Simulation summary

According to r2SCAN+rVV10, the polar Pca2₁ phase of ZrO2 with 6.25 cat.% Sr and 12.5 cat.% Nb (fully relaxed Zr26Nb4Sr2O64 supercell, one special quasi-random structure) (remark: not checked against measurements) has a Hill bulk modulus, B_H of 188 GPa and a shear modulus (Voigt–Reuss–Hill average) of 92 GPa.

At the r²SCAN level, N trapped at a vacancy of Ta in Ta2C (P-3m1) (remark: not checked against measurements) shows a log₁₀(N_vac/N_host) for a trapped N fraction of 0.5 at T = 100 °C of -18.0, a log₁₀(N_vac/N_host) for a trapped N fraction of 0.5 at T = 400 °C of -10.4 and a log₁₀(N_vac/N_host) for a trapped N fraction of 0.5 at T = 800 °C of -6.9.

At the r²SCAN level, interstitial oxygen near the SiO2-on-Si0.75Ge0.25(001) interface, Si0.75Ge0.25 strained to Si (1.8 Å into the Si0.75Ge0.25 from interface 1, 2 Si neighbours at charge 0, 2 Si at charge -2) (remark: one site in one model; one charge is only metastable; the defect moves or rebonds away from this site; its depth differs with its charge; the same calculation in HSE06 missed its lab check) shows an E(0/-2) − E_V, with E_V of Si0.75Ge0.25 of 2.09 eV.

According to r2SCAN+rVV10, the antipolar Pbca phase of ZrO2 with Y and W substituted on 6.25% and 3.12% of the cation sites, respectively (fully relaxed Zr29Y2WO64 supercell, one special quasi-random structure) has an effective number of nearest neighbors of O of 3.4 and a mean bond distance of O to its bonded neighbours of 2.142 Å.

According to r2SCAN+rVV10, Zn_4 on hydroxylated monoclinic HfO2(-111), terminal OH density 2.3 nm⁻², bridging OH density 2.3 nm⁻² (lowest-energy 3D or upright configuration) has a minimum Zn–Zn distance within the cluster of 2.49 Å, a shortest distance to a surface O atom of 2.00 Å, a q_B(cluster) of 0.14 e, a cluster-projected net spin moment, Hirshfeld scheme of 0.0 μB and a cluster adhesion energy referenced to the unrelaxed gas-phase cluster in its supported shape (positive means bound) of 1.28 eV.

At the r2SCAN molecular dynamics level, the recoil ejection of Ge from the surface of bare Si0.5Ge0.5(100), with buckled dimers (p(2×2)) (kick along the outward normal to the Ge atom, which has 3 Ge-Ge and 1 Ge-Si bonds to the surface and lies 1.50 Å below the highest atom, 1.22 nm² cell at 0 K) (remark: not checked against measurements) shows an estimated asymptotic outward kinetic energy of Ge for an initial recoil energy of 9.73 eV of 0.59 eV.

At the RPBE//rev-vdW-DF2 level, the reaction MoCp2Cl2* + H* → MoCpCl2* + CpH* on Mo(110) (remark: the barrier may be far too high, as the path may not begin at the reactant's lowest pose; only an estimate, as no saddle converged; further bonds break past the saddle) shows an energy barrier measured from the isolated adsorbed reactants of 0.92 eV.

According to LDA on r2SCAN+rVV10 geometries, a polar Pca2_1 ZrO2(001) slab between the (111) faces of two platinum electrodes shorted together (film: 8 cation layers, single domain, electrodes: FCC Pt strained to film, interfaces: abrupt, polarization reference: cubic fluorite) (remark: not checked against measurements; the electrode is strained by up to 5.3%; an electrode reconstructed) has an out-of-plane electric field in the film (negative when opposite to the polarization) of 2.3 MV/cm.